Simulation summary

| Formula | Space group | Method | Result | experiment |
|---|---|---|---|---|
| cesium lead bismuth telluride (Cs2PbBi2Te5) | #166 | r²SCAN+rVV10 | density 6.47 g/cc; energy above the lowest-energy combination of other phases 1 meV atom⁻¹; cohesive energy 2.92 eV per atom | - |
| NaNbO2 | P63/mmc | r²SCAN+rVV10 | density 5.59 g/cc; energy above the lowest-energy combination of other phases 57 meV atom⁻¹; cohesive energy 5.86 eV per atom | - |
| LiNi3Al4 | P4/mmm | r2SCAN | density 4.88 g/cc; energy above the lowest-energy combination of other phases 45 meV atom⁻¹; cohesive energy 4.27 eV per atom; D(EF) 0.32 per eV per atom | - |
| InGa2AsP2 | Imm2 | r²SCAN+rVV10 | density 4.80 g/cc; energy above the lowest-energy combination of other phases 47 meV atom⁻¹; cohesive energy 3.56 eV per atom | - |
| potassium vanadium fluoride (K5V3F20) | #2 | r²SCAN+rVV10 | density 3.12 g/cc; energy above the lowest-energy combination of other phases 28 meV atom⁻¹; cohesive energy 4.40 eV per atom | - |
| Ba2AuCdPb6 | Cm | r2SCAN | density 9.23 g/cc; energy above the lowest-energy combination of other phases 29 meV atom⁻¹; cohesive energy 2.97 eV per atom; D(EF) 0.34 per eV per atom | - |
| sodium rhenium nitride (NaReN2) | #194 | r2SCAN | density 9.38 g/cc; energy above the lowest-energy combination of other phases -156 meV atom⁻¹ | - |
| vanadium tungsten osmium silicide (V2WOs2Si) | #65 | r2SCAN | density 14.19 g/cc; energy above the lowest-energy combination of other phases 76 meV atom⁻¹; cohesive energy 6.68 eV per atom; D(EF) 0.39 per eV per atom | - |
| MgBeF4 | I41/a | r2SCAN | density 3.36 g/cc; cohesive energy 5.09 eV per atom | - |
| rubidium copper sulfide (RbCu2S2) | #139 | r2SCAN | density 4.53 g/cc; energy above the lowest-energy combination of other phases -17 meV atom⁻¹; D(EF) 0.60 per eV per atom | - |
| strontium aluminum oxide (Sr3Al2O6) | #139 | r2SCAN | density 4.83 g/cc; energy above the lowest-energy combination of other phases 42 meV atom⁻¹; cohesive energy 5.86 eV per atom | - |
| Zr-Ir-Pt compound ZrIrPt | #62 | PBEsol | density 16.23 g/cc; D(EF) 0.54 per eV per atom | - |
| Y-Mg-Zn compound Y2MgZn2 | #127 | r2SCAN | density 4.75 g/cc; cohesive energy 2.92 eV per atom; D(EF) 0.71 per eV per atom | - |
| La-Au-Al compound LaAu3Al2 | #191 | r2SCAN | density 10.82 g/cc; energy above the lowest-energy combination of other phases 123 meV atom⁻¹; cohesive energy 4.21 eV per atom; D(EF) 0.45 per eV per atom | - |
| rubidium titanium oxide (Rb2Ti2O5) | #12 | r²SCAN+rVV10 | density 3.43 g/cc; energy above the lowest-energy combination of other phases 51 meV atom⁻¹; cohesive energy 5.76 eV per atom | - |
| sodium lithium iron fluoride (Na2LiFeF6) | #225 | r²SCAN+U | density 3.20 g/cc; energy above the lowest-energy combination of other phases 52 meV atom⁻¹ | - |
| B1 N2 Rb3 | #15 | r²SCAN+rVV10 | density 3.89 g/cc; energy above the lowest-energy combination of other phases 10 meV atom⁻¹; cohesive energy 3.61 eV per atom | - |
| Ca(ClO2)2 | C2 | r2SCAN | density 2.42 g/cc; energy above the lowest-energy combination of other phases 421 meV atom⁻¹; cohesive energy 3.06 eV per atom | Ca(ClO2)2 (phase not stated): density = 2.71 g/cm³ (298 K) |
| Br1 Cd1 O2 Sb1 | #11 | r²SCAN+rVV10 | density 6.09 g/cc; energy above the lowest-energy combination of other phases -22 meV atom⁻¹; cohesive energy 3.60 eV per atom | - |
| Ag1 Ga1 Se4 Si1 | #82 | r2SCAN | density 4.95 g/cc; cohesive energy 3.42 eV per atom | Ag1 Ga1 Se4 Si1 (orthorhombic): density = 5.003 g/cm³ (180 K, calculated from X-ray cell) |
| calcium silver antimonide (CaAgSb) | #62 | r2SCAN | density 5.98 g/cc; energy above the lowest-energy combination of other phases 7 meV atom⁻¹ | - |
| RbAg3Te2 | C2/m | r2SCAN | density 6.33 g/cc; energy above the lowest-energy combination of other phases -18 meV atom⁻¹; cohesive energy 2.79 eV per atom | - |
| Cu3Au-type Pt3Zn | - | r2SCAN | density 18.17 g/cc; energy above the lowest-energy combination of other phases -5 meV atom⁻¹; D(EF) 0.97 per eV per atom | - |
| LiBiO2 | Ibam | r²SCAN+D4 | density 7.30 g/cc; energy above the lowest-energy combination of other phases -16 meV atom⁻¹ | - |